Calculated properties

| Crystal | Symmetry | System | Theory | Remark | Result |
|---|---|---|---|---|---|
| gaseous 4-FC6H4NH2 | - | name: 4-fluoroaniline | binary-encounter-Bethe (BEB) theory on G0W0 levels//ωB97X-D3(BJ) | not checked against measurements | total electron-impact ionization cross section at 10 eV 0.440 Å²; total electron-impact ionization cross section at 12 eV 1.18 Å²; total electron-impact ionization cross section at 15 eV 2.66 Å²; total electron-impact ionization cross section at 20 eV 5.91 Å²; total electron-impact ionization cross section at 30 eV 11.1 Å²; total electron-impact ionization cross section at 50 eV 15.7 Å² |
| amorphous 4:2:3 indium-gallium-zinc oxide | - | O atom (bonded to 1 In, 1 Ga and 1 Zn; 2.89 Å from the defect) at an O vacancy with one H 2.2 Å away (charge -1; as H on metal; the missing O was bonded to 1 In, 1 Ga and 2 Zn; the metals nearest to the vacant site are Zn at 1.4 Å, Ga at 1.5 Å, Zn at 2.0 Å, In at 2.4 Å and Zn at 3.4 Å) | r²SCAN | such values missed their lab check; a learned potential made the glass; it may ionize in a larger cell; metals trap two of the electrons, and in HSE06 such forms are almost never as stable as charge +1 | C_Q (e²qQ/h) of ¹⁷O 5.71 MHz; η_Q 0.55 |
| AlIr | Pm-3m | vacancy-mediated migration of Mo, on Al's site, paired with a vacancy of Al | r²SCAN | not checked against measurements; the ideal crystal is unstable in this method; activation energies built on it missed their lab check | migration energy for three-dimensional diffusion 3.68 eV; E_saddle,max (solute hops) − E_min (solute–vacancy pair) 3.68 eV |
| amorphous 3:2:1 indium-gallium-zinc oxide | - | H atom (of a hydroxyl; nearest O at 0.965 and 2.20 Å; its O has Zn at 2.01 Å (which has 5 O), Zn at 2.09 Å (6 O), Zn at 2.40 Å (6 O)) at interstitial H (charge -1; as a hydroxyl; nearest metals Zn at 2.4 Å, Zn at 2.6 Å, Ga at 2.7 Å, In at 2.7 Å and In at 3.0 Å) | LAK on r2SCAN geometries | such values missed their lab check, which had only other elements; a learned potential made the glass; metals trap two of the electrons, and in HSE06 such forms are almost never as stable as charge +1; includes a lasting rearrangement of the glass | C_Q(²H) 0.297 MHz; η_Q 0.04 |
| initially adsorbate-free anatase TiO2(001) with 7.0 × 10¹⁴ O atoms/cm² replaced, 2 Br for each O | - | 1.28 nm² cell | HSE06//r2SCAN+rVV10 | a rebuilt layer, which a real surface needn't reach; the starting surface has a lower form | modification-induced vacuum level shift, measured against the potential deep inside the slab 1.05 eV |
| surface reaction Al(CH3)2Cl* → Al(CH3)2* + Cl* on CoAl (110), Al/Co-terminated, carrying 6.6 Cl per nm² beforehand | - | 0.91 nm² cell | RPBE//rev-vdW-DF2 | the program warned about an electronic state; the layer rearranges into a higher form than its reference, and a lower one may exist; any barrier to entering the layer is left out; no saddle, and the path may rise further | maximum energy along the proposed reaction path, relative to the gas-phase reactant 1.69 eV |
| zinc-blende CdTe | F-43m | vacancy of Te, net spin 1 μB at charge +1 and 0 μB at charge 0 | HISS + one-dimensional multiphonon theory with HSE06 coupling | one charge is never the lowest (negative U); one vibration describes it poorly; near or past the s-wave limit, so it only shows fast capture; such values missed their lab check badly, and real capture can be far faster | direct NMP electron capture cross section, 300 K, charge state +1 2.8e-13 cm² |
| B1 MgO | - | Sc dopant on a Mg site paired with a Sc dopant on a Mg site (Sc_{Mg}–Sc_{Mg}), charge +1, spin 1/2, about D2h symmetry, nucleus: O with 6 Mg at 2.06 to 2.11 Å, 4.73 Å from the atom with the most spin, mean of 4 alike | HSE | - | ¹⁷O isotropic hyperfine coupling constant -0.53 MHz; ¹⁷O anisotropic HFCC A_aniso (A∥ = A_iso + 2A_aniso) -0.09 MHz; quadrupolar coupling constant χ of oxygen-17 0.09 MHz; spin density integrated over the atom's Voronoi cell 0.000 electrons |
| rutile TiO2 with 1 Ti replaced by Lu and 1 interstitial hydrogen in a supercell of 16 formula units | - | lowest arrangement found, stress-free, space group P1, the ideal rutile cell's axes a ≤ b | PBEsol on r2SCAN+rVV10 geometries | this method missed its lab check; the rutile cell can't hold a distortion that may lower it | electronic dielectric constant along a 6.84; ε_∞ along b 6.88; c-axis electronic dielectric constant 8.10 |
| the reaction CH3CHNCH3* → CH3CNCH3* + H* on Ni/Si-terminated NiSi(010) (axes b < a < c) | - | - | RPBE//rev-vdW-DF2 | not checked against measurements | reaction energy with each species adsorbed separately -0.08 eV |
| Al(N(CH3)2)3 adsorbed on Al-terminated RuAl(100) precovered with 14.9 Al per nm² | - | 1.61 nm² cell | RPBE//rev-vdW-DF2 | the same calculation in rev-vdW-DF2 missed its lab check on clean surfaces; the surface itself rearranges; the layer is metastable | adsorption energy ΔE_ads (exothermic negative) -0.78 eV; adsorption energy difference from the bare surface (positive if weaker) 0.37 eV |
| hexagonal La2O3(0001) hydroxylated to 10.0 OH groups/nm² | - | Si atom (in Cl5Si2; bonded to 3 Cl and Si, and to O of the surface) of the adsorbed product of the step O-H* + Si2Cl6 → O-Si(SiCl3)Cl2* + HCl (SiCl3 = trichlorosilyl), coverage 0.83 per nm² | r2SCAN ΔSCF on r2SCAN+rVV10 geometries | not checked against measurements; one of several forms of this termination; the surface is metastable, as it has a lower form; the product may have lower forms; a little less sure, as it converged slowly | ΔE_B(Si 2p3/2) relative to Si coordinated by 3 Cl and one Si in Si2Cl6 gas -3.09 eV; core-hole screening contribution to the Si 2p3/2 binding energy shift with respect to Si bound to 3 Cl and another Si in gaseous Si2Cl6 -1.06 eV |
| the second intermediate in the aqueous cleavage of the Si-O bond of Si(OH)3-OH by water (helped by H2SO4) | - | 3 further explicit waters, etchant at 1 mol/L, its parts already together, associative path; at this point: adduct | B3LYP-D4/C-PCM | - | length of the Si–O bond to the leaving group 1.984 Å |
| c-BN | - | missing B atom paired with a S dopant on a N site (V_{B}–S_{N}), charge +1, spin 1/2, about Cs symmetry, nucleus: N with 3 B at 1.53 to 1.55 Å, with the most spin, mean of 2 alike | HSE | may be spin-contaminated | integrated p spin density inside the atomic PAW sphere 0.438 electrons |
| Co in place of one Ru atom 0.3 Å below the Ru(10-11) surface | - | - | rev-vdW-DF2 | - | height h of Co above the top atoms of the bare surface -0.40 Å; distance of Co from the ideal lattice position 0.10 Å; distance between Co and the closest Ru atom 2.56 Å; Bader charge on Co 0.07 e; magnetic moment change of the slab 0.9 Bohr magnetons; Δr_max (host atoms) 0.05 Å |
| amorphous indium gallium oxide with an atomic In:Ga ratio of 1:2 | - | O atom (bonded to 1 In and 3 Ga; 2.70 Å from the defect) at an O vacancy holding one H (charge -1; as H on metal; the missing O was bonded to 3 Ga; nearest metals Ga at 1.9 Å, Ga at 2.2 Å, Ga at 2.5 Å, Ga at 2.5 Å and Ga at 2.9 Å) | HSE06 on r2SCAN geometries | such values missed their lab check; a learned potential made the glass; metals trap two of the electrons, and in HSE06 such forms are almost never as stable as charge +1; includes a lasting rearrangement of the glass | C_Q (e²qQ/h) of ¹⁷O 3.75 MHz |